We ran HSE06-D3(BJ) on r²SCAN+rVV10 geometries on a bilayer of MoSiGeN4 (N-Si-N-Mo-N-Ge-N from the bottom) on MoSiGeN4 (N-Ge-N-Mo-N-Si-N from the bottom) in AbBcBbA BcCaCcB stacking (site order: bottom to top, uppercase = anion) (remark: not checked against measurements) and found that its electrostatic potential step Δφ across the slab (vacuum above minus below) is 158.8 mV.
When a parallel MgCl2/SnS2 bilayer (MgCl2 on top) halfway between AbC AbC and AbC BcA stacking (stacking order: bottom → top, anions: uppercase, in-plane lattices: strained to match) is calculated with HSE06-D3(BJ) on r²SCAN+rVV10 geometries (remark: not checked against measurements), the electrostatic potential step Δφ across the slab (vacuum above minus below) is 62.2 mV.
When a SnSe2-supported ZrSSe layer (S-Zr-Se bottom to top) in AbC CbA registry (stacking order: bottom → top, anions: uppercase, in-plane lattices: strained to match) is calculated with HSE06-D3(BJ) on r²SCAN+rVV10 geometries (remark: not checked against measurements), the electrostatic potential step Δφ across the slab (vacuum above minus below) is -118.1 mV.
We ran rev-vdW-DF2 on a HfS2-supported HfSSe layer (Se-Hf-S bottom to top) in the registry halfway between AbC AcB and AbC BaC (stacking order: bottom → top, anions: uppercase, in-plane lattices: strained to match) (remark: not checked against measurements) and found that its electrostatic potential step Δφ across the slab (vacuum above minus below) is 7.0 mV.
When a bilayer of PtSSe (Se-Pt-S from the bottom) on H-MoTe2 in AbA BcA stacking (stacking order: bottom → top, anions: uppercase, in-plane lattices: strained to match) is calculated with HSE06-D3(BJ) on r²SCAN+rVV10 geometries (remark: not checked against measurements), the electrostatic potential step Δφ across the slab (vacuum above minus below) is -939.7 mV.
When ZrSSe/ZrSe2 heterobilayer (top/bottom) in AbC/CaB stacking, upper layer Se-Zr-S bottom to top (stacking order: bottom → top, anions: uppercase, in-plane lattices: strained to match) is calculated with rev-vdW-DF2 (remark: not checked against measurements), the electrostatic potential step Δφ across the slab (vacuum above minus below) is 70.2 mV.
We ran HSE06-D3(BJ) on r²SCAN+rVV10 geometries on a bilayer of WSiGeN4 (N-Si-N-W-N-Ge-N from the bottom) on MoSi2N4 midway between AbBcBbA BaAcAaB and AbBcBbA CbBaBbC stacking (stacking order: bottom → top, anions: uppercase, in-plane lattices: strained to match) (remark: not checked against measurements) and found that its electrostatic potential step Δφ across the slab (vacuum above minus below) is -563.2 mV.
When a bilayer of HfSSe (S-Hf-Se from the bottom) on ZrS2 in AbC CaB stacking (sites lettered from the bottom, anions in capitals, strained to a common lattice) is calculated with HSE06-D3(BJ) on r²SCAN+rVV10 geometries (remark: not checked against measurements), the electrostatic potential step Δφ across the slab (vacuum above minus below) is -19.4 mV.
We ran optB86b-vdW on a parallel bilayer of CdI2-type ZnBr2 on ZrSe2 in AbC CaB stacking (sites lettered from the bottom, anions in capitals, strained to a common lattice) (remark: not checked against measurements) and found that its electrostatic potential step Δφ across the slab (vacuum above minus below) is 139.2 mV.
We ran optB86b-vdW on a bilayer of SnSSe (S-Sn-Se from the bottom) on ZrS2 in AbC CbA stacking (sites lettered from the bottom, anions in capitals, strained to a common lattice) (remark: not checked against measurements) and found that its electrostatic potential step Δφ across the slab (vacuum above minus below) is 418.1 mV.
We ran rev-vdW-DF2 on an antiparallel bilayer of MgBr2 on HfSe2 midway between AbC AcB and AbC BaC stacking (sites lettered from the bottom, anions in capitals, strained to a common lattice) (remark: not checked against measurements) and found that its electrostatic potential step Δφ across the slab (vacuum above minus below) is 110.9 mV.
We ran optB86b-vdW on P-AlSe/PtSe2 with GaSe-type AlSe above PtSe2, AbC BccB stacking (stacking order: bottom → top, anions: uppercase, in-plane lattices: strained to match) (remark: not checked against measurements) and found that its electrostatic potential step Δφ across the slab (vacuum above minus below) is 164.4 mV, its ω_shear (rigid layers) is 13.7 cm^-1 and its rigid-layer breathing mode frequency is 28.3 cm^-1.